First-principles data

Within rev-vdW-DF2, a single F adatom on bare ZrN(100) (remark: the same calculation in r2SCAN+rVV10 missed its lab check on barriers; the program warned about an electronic state) is found to have a ΔE_hop, easy direction of 0.556 eV.
Within RPBE//r²SCAN+rVV10, the reaction Hf* + 4 F* + 4 H2(g) → Hf vacancy + HfH4(g) + 4 HF(g) at a top Hf atom (originally bonded to 6 F) on amorphous HfOF2 (a-HfOF2) (A = 1.39 nm² per surface cell) (remark: r2SCAN+rVV10 missed its lab check on which materials etch; one site of one small amorphous model) is found to have an overall energy of reaction per atom etched of 9.70 eV.
An O atom (bonded to 1 In and 2 Ga at 1.87 to 2.07 Å) in a-InGaZnO (In:Ga:Zn = 10:1:1) (defect-free quenched configuration #6) was studied in LAK on r²SCAN geometries (remark: such values missed their lab check; a learned potential made the glass), where its ¹⁷O C_Q equals 5.37 MHz.
Within hybrid DFT (HSE06), the point defect Ce_In in InAlP2 [P-4m2, #115] (Δμ_i = 0 for all elements, relative to the elemental phases) (remark: a hybrid suits this metal reservoir poorly; not checked against measurements) is found to have a formation energy with the Fermi level at midgap of -1.39 eV, a defect charge state q (E_F at midgap) of 0.00 e and a formation energy in the 0 charge state with the Fermi level at the valence band maximum of -1.39 eV.
Within LC-ωPBE-D3(BJ)/SMD//B3LYP-D4, the aqueous reaction HF + H12OSi6 (SMILES O[SiH]1[SiH2][SiH2][SiH2][SiH2][SiH2]1) → SiHF(OH)(SiH2SiH2SiH2SiH2SiH3) (undissociated molecules at 1 mol/L in pure water, no explicit solvent) (remark: checked against only a few measurements; the continuum hydrates HF too weakly) is found to have a ΔG_rxn at 25 °C of -97.1 kJ/mol.
Within DFT (PBEsol), the band of the O-H stretch of weakly hydrogen-bonded OH bonded to three La (the higher in wavenumber of 2 such; 2 modes per cell) at the reacting site before the step O-H* + HfCl4 → O-HfCl3* + HCl on (0001)-oriented hexagonal La2O3 with a hydroxylated surface (OH coverage: 10.0 nm⁻²) (A_cell = 1.2 nm²) (remark: not checked against measurements; one of several forms of this termination) is found to have an integrated IR absorption intensity per cell, polarised along the surface normal of 13 km/mol.
Within hybrid DFT (HSE06), the V_Al–Zr_Al pair in wurtzite AlN [P63mc, #186] (charge 0, spin 1, about Cs symmetry, nucleus: Al with 4 N at 1.87 to 1.89 Å, 1.87 Å from the atom with the most spin, mean of 2 alike, the lower in isotropic coupling's size of 2 such) (remark: the sign means little, as η is near 1) is found to have an aluminum-27 nuclear quadrupole coupling eQV_zz/h of -3.06 MHz and an asymmetry parameter η of 0.91.
Within DFT (r2SCAN), H_O in a-InTiO (In:Ti = 5:1) (two H–In bonds (1.85 Å, 1.93 Å), first O neighbour of H at 2.61 Å, defect in the 0 charge state) (remark: a learned potential made the glass) is found to have a Bader charge on H of -0.47 e.
the dissociation of RuH2(PF3)4* into RuH2(PF3)3* and PF3* on the Al-terminated RuAl(100) slab precovered by C2H5 at 4.3 per nm² (lateral cell area: 1.61 nm²) was studied in harmonic transition-state theory on RPBE//rev-vdW-DF2 (remark: an adsorbed state may be short-lived; only a state on top of the layer, and a chemisorbed one may have been missed; the barrier may be too high, as the path starts above the reactants' lowest state; may be too fast, as any rise to the separated fragments isn't counted; the reactant is unbound in this method, so this means little), where its 200 °C forward rate constant, log10(k/s⁻¹) equals -24.7, its 300 °C forward rate constant, log10(k/s⁻¹) equals -18.3 and its 400 °C forward rate constant, log10(k/s⁻¹) equals -13.7.
Within DFT (r2SCAN), the Mg_Hf–C_O pair in HfO2 [Pca21, #29] (charge +1, at a 3-fold site of O, C1 symmetry, local vibrational mode: the 2nd highest of 2, an asymmetric O-C-O stretch) (remark: its lab check passed, but had no case like this) is found to have a ¹²C→¹³C isotope shift of the harmonic frequency for the defect's C atom of -20.6 cm-1 and a Δω_harm (¹⁶O → ¹⁸O at an O site 1.42 Å from the defect C) of -10.6 cm-1.
Within rev-vdW-DF2, the reaction cyclo[C(CHC)CCCHCH]* → cyclo[CCCCHCH]* + CHC* on Ru(10-15) precovered with 8.9 O per nm² (1.35 nm² cell) (remark: not checked against measurements; the layer rearranges into a higher form than its reference, and a lower one may exist; the search may have missed a lower arrangement of the layer) is found to have a ΔE_r (each adsorbed species calculated separately) of 0.85 eV.
Within DFT (r2SCAN), Ag [Fm-3m] (in shear on (111) along [-1-12], other stresses relaxed) is found to have a length of the most stretched Ag–Ag bond at 0% shear strain of 2.903 Å, a length of the most stretched Ag–Ag bond at 1.4% shear strain of 2.912 Å, a length of the most stretched Ag–Ag bond at 3.5% shear strain of 2.927 Å, a length of the most stretched Ag–Ag bond at 7% shear strain of 2.958 Å and a length of the most stretched Ag–Ag bond at 10.5% shear strain of 2.996 Å.
Within DFT (PBEsol), the band of the rock of CH3 bonded to Si (mixed with the antisymmetric Si-C stretch of CH3 bonded to Si; the 3rd highest in wavenumber of 4 such; one mode per cell) at the reacting site after the step SiMe3Cl → SiMe3* + Cl* on pristine α-Al2O3(0001) (A_cell = 1.4 nm²) (remark: not checked against measurements; other bonds also changed, which the equation doesn't show; the product may have lower forms) is found to have an integrated IR absorption intensity per cell, polarised along the surface normal of 5.6 km/mol.
A gain peak (mostly the N-H stretch of weakly hydrogen-bonded NH bonded to two Si) in the infrared difference spectrum (after less before, reacting groups only, field normal to the surface, 20 cm-1 line width) of the step O-H* + SiMe3(NMe2) → O-SiMe3* + HNMe2 on β-Si3N4(0001) with 6.0 OH and 6.0 NH per nm² (1.5 nm² cell) was studied in r²SCAN+rVV10 (remark: not checked against measurements; the product may have lower forms), where its infrared intensity per cell of a single line as high as the gain peak equals 28 km/mol.
Within DFT (r2SCAN), the point defect Ni_i in NbSi2 [P6222, #180] (remark: not checked against measurements) is found to have a solution energy of Ni relative to bulk Ni of 0.84 eV.
Within harmonic transition-state theory on optB88-vdW//rev-vdW-DF2, the reaction AlH(CH3)2* → AlH(CH3)* + CH3* on Al-terminated Ni2Al3(10-11) (remark: the same calculation in rev-vdW-DF2 missed its lab check on barriers) is found to have a 200 °C forward rate constant, log10(k/s⁻¹) of 9.1, a 300 °C forward rate constant, log10(k/s⁻¹) of 9.6, a 400 °C forward rate constant, log10(k/s⁻¹) of 10.0, a log10 of the backward rate constant in site⁻¹ s⁻¹ at 300 °C and unit coverages of 5.6 and a log10 of the fraction of gas-phase collisions with the surface that lead to reaction at 300 °C of 0.0.
Within RPBE//rev-vdW-DF2, the reaction MoO(acac)2(OH)* → MoO2(acac)2* + H* on Mo(321) (acac: acetylacetonate) (remark: this method puts whole depositions too far uphill) is found to have a ΔE_r (each adsorbed species calculated separately) of -0.48 eV.
Within optB88-vdW//rev-vdW-DF2, the reaction AlCpI* → Al(Cp)* + I* on Al/Cu-terminated θ-CuAl2(101) (remark: this method puts whole depositions too far uphill) is found to have a ΔE_r (each adsorbed species calculated separately) of -0.24 eV.
The reaction Mg-O + NH3 → Mg-NH2 + H-O of one molecule with one Mg-O bond in MgSiO3 in non-crystalline form (attack at Mg in 6-fold O coordination, breaking a typical 2.19 Å bond to O, which has 1 Si and 3 Mg nearest neighbors and bond angles of 90°, 90° and 99° with that bond) was studied in PBE0-D3(BJ) on r²SCAN+rVV10 geometries (remark: barely checked against measurements; a learned potential made the glass; other bonds change too; probably about 0.2 eV too low, to judge by coupled cluster on molecules; the search is unsure in glasses with a metal; leaves out any barrier to the bond's final parting; a higher saddle may lie on the way), where its E(TS) − E(free molecule) − E(empty glass) equals 1.92 eV.
Within DFT (r2SCAN), manganese at the coincidence-lattice interface between the (0001) face of Ru and the (001) face of TiN (Ru-site substitutional solute 1.3 Å off the interface plane, 1 solute per 1.01 nm², 16:11 surface-cell ratio, 4.3° in-plane rotation, TiN under 3.1% and -0.2% strain) (remark: not checked against measurements; an idealized interface, with no sites tried inside the TiN) is found to have a segregation energy relative to a substitutional site in bulk Ru (negative = favorable segregation) of -0.38 eV.
Within PBEsol on r²SCAN geometries, Au migration by the vacancy mechanism in ZrB2 [P6/mmm] (on Zr's site, paired with a vacancy of Zr) (remark: the same calculation in r2SCAN missed its lab check; may not be converged with the cell's size) is found to have an activation energy of diffusion at a fixed vacancy concentration of 4.33 eV.
The C_i–Ga_Si pair in 4H-SiC [P63mc, #186] (4H polytype, charge -1, on the Si site with 4 C at 1.88 to 1.89 Å and the C site with 4 Si at 1.88 to 1.90 Å, atom: C with 1 C at 1.35 Å, 2 Si at 1.78 to 1.87 Å and 1 Ga at 2.14 Å, part of the defect) was studied in HSE06 ΔSCF on r²SCAN geometries (remark: such values missed their lab check), where its C 1s BE shift referenced to the mean over C sites in the pristine host equals -0.54 eV.
CH3 adsorbed on Al/Rh-terminated RhAl(110) precovered with 8.9 C per nm² (1.01 nm² cell) was studied in optB88-vdW//rev-vdW-DF2 (remark: the same calculation in rev-vdW-DF2 missed its lab check on clean surfaces; the surface itself rearranges; the layer rearranges into a lower form than its reference; the layer has a lower arrangement that the search missed; may include a further rebuilding of the surface; the layer is metastable), where its adsorption energy E_ads (negative = bound) equals -2.85 eV.
Within HSE06-D3//r²SCAN+rVV10, the TMGa precursor adsorbed on a bare (110)-oriented InAs substrate (not dissociated, surface concentration 0.64E14 cm-2) (remark: the same calculation in r2SCAN+rVV10 missed its lab check) is found to have an adsorption energy (negative if bound) of -1.21 eV.